Ti6AgIn [Pm-3] / PBEsol+DMFT / highest long-lived on-site d-electron moment in the paramagnetic (PM) phase: 0.227 μB / largest instantaneous d-shell magnetic moment: 1.688 μB / quasiparticle mass enhancement factor m*/mb: 1.261
NaIrS2 [P3m1] / DFT-PBEsol (remark: doubtful: the cell is unstable against strain in DFT) / c11: 157.5 GPa / c12: 59.91 GPa / c13: 46.60 GPa / c33: 97.86 GPa / c44: -13.48 GPa
VZn3Ga3 [R-3m] / DFT-PBEsol / electrical resistivity at 300 K: 14 μΩ-cm
TiSi2C3 [P3m1] / PET-OMAD-S+D3(BJ) (machine-learned potential) / Hill shear modulus: 82.01 GPa / VRH-averaged elastic modulus E: 216.1 GPa / c11: 379.3 GPa / c12: 112.1 GPa / c13: 97.39 GPa / c33: 405.1 GPa
Sr2CoZnO2Se2 [P3m1], -1% uniaxial strain along [11-20] / DFT-PBEsol (remark: not the ground state) / theoretical band gap Eg: 0.0 eV
NaScTe2 [R-3m] / DFT-PBEsol / average volume per atom: 28 A^3/atom
Ta3W2Ru [P4/mmm] / DFT-PBEsol / near-Fermi-level density of states (DOS, window half-width ≈ 0.2 eV): 0.552 states/eV per atom / Hill shear modulus: 99.97 GPa / VRH-averaged elastic modulus E: 266.9 GPa / c11: 410.7 GPa / c12: 213.7 GPa / c13: 181.9 GPa
RbNa2BN2 [I4/mmm] / PBEsol+D3(BJ) / θD^el: 336.5 K
CsK3H4O4 [P1] / TASK (remark: doubtful) / mh* (harmonic average over directions): 3.102 m_0
LaZrGe [P4/nmm] / OFR2 / ΔEf: -0.7 eV per atom
Hf3TaS6Se2 [C2/m] / r2SCAN+D3(BJ) / near-Fermi-level density of states (DOS, window half-width ≈ 0.4 eV): 0.340 states/eV per atom
Cs2OsO2F4 [C2/m], -2.4% uniaxial strain along [001] / DFT-r2SCAN / static k value: 7
Ti3VO6 [R3] / DFT-r2SCAN / magnetization M: 0.1 Bohr magnetons per atom
Ta4NbW [C2/m], +0.8% biaxial strain in the (010) plane / optB86b-vdW / near-Fermi-level density of states (DOS, window half-width ≈ 0.2 eV): 1.179 states/eV per atom
InGa2Al2As5 [Imm2] / DFT-r2SCAN / isotropic aggregate VP: 5.158 km s⁻¹ / transverse wave speed cT in a polycrystalline solid: 2.971 km s⁻¹ / θD^el: 341.3 K
CaScZn4 [Pmmm], +1% biaxial strain in the (001) plane / DFT-HSE06 / lowest zone-centre optic mode frequency (negative when imaginary): 82.98 cm⁻¹
CaRhZn [Imma] / DFT-r2SCAN / electron-phonon mass enhancement parameter λ: 0.325 / electron mean free path at 300 K: 6.972 nm
CTe2 [Pa-3], at 6 GPa / rev-vdW-DF2 (remark: doubtful: the differences between the cells may be largely numerical noise or rounding) / lowest zone-centre optic mode frequency (negative when imaginary): 14.92 cm⁻¹
PdAlSn [F-43m] / vdW-DF-cx / near-Fermi-level density of states (DOS, window half-width ≈ 0.4 eV): 0.323 states/eV per atom
TaIrGe [P-62m], on the lattice of TaNiGe / DFT-PBEsol / near-Fermi-level density of states (DOS, window half-width ≈ 0.2 eV): 0.779 states/eV per atom
WRuAl2 [I4/mmm] / MACE-MPA-0 (machine-learned potential) / lowest zone-centre optic mode frequency (negative when imaginary): 18.59 cm⁻¹
MgLiCuZn [F-43m] / WC / near-Fermi-level density of states (DOS, window half-width ≈ 0.2 eV): 0.311 states/eV per atom / mean Fermi speed: 10.81 10⁵ m/s
MgTiN2 [Pmmn] / RS-DDH / theoretical band gap Eg: 1.6 eV
ordered Mg0.2Cd0.8Te0.2S0.8 [Imm2] / DFT-r2SCAN / mass density: 4.548 g/cc / average nearest-neighbor distance: 2.537 Å / a-axis lattice constant: 4.238 Å / length of lattice vector b: 21.10 Å / unit-cell edge length c: 5.958 Å / average distance from Te to its 4 nearest neighbors: 2.773 Å
ordered Cs0.5Rb0.5AgS [P4mm] / DFT-r2SCAN (remark: without LO-TO splitting) / highest Γ-point phonon frequency: 213 cm⁻¹
Cs2SeI4 [I4/mmm], +2.4% biaxial strain in the (001) plane / DFT-HSE06 / theoretical band gap Eg: 2.6 eV
GaVO4 [P2/c] / DFT-PBEsol / average electron effective mass: 1.48 m_0
In3Ga5As8 [P3m1] / DFT-PBEsol / lowest zone-centre optic mode frequency (negative when imaginary): 24.80 cm⁻¹ / Tr(κL)/3 at 300 K: 12.00 W/(m K) / κL (⊥ c, 300 K): 13.61 W/(m K) / c-axis lattice thermal conductivity at 300 K: 8.777 W/(m K) / Tr(κL)/3 at 300 K with zero isotopic mass variance: 12.09 W/(m K)
TiAs [P-6m2] / DFT-r2SCAN / magnetization M: 0.5 Bohr magnetons per atom
YNi2B2C [I4/mmm], +2.4% biaxial strain in the (100) plane / TASK / near-Fermi-level density of states (DOS, window half-width ≈ 0.2 eV): 0.491 states/eV per atom
ordered PbGe0.5Si0.5O4 [C2/m] / DFT-PBEsol / average volume per atom: 11 A^3/atom
ZnWSe4 [C2/c] / DFT-HSE06 (remark: doubtful: the average over energy may be far from the value at the Fermi level itself, and can even change the other way) / near-Fermi-level density of states (DOS, window half-width ≈ 0.4 eV): 0.176 states/eV per atom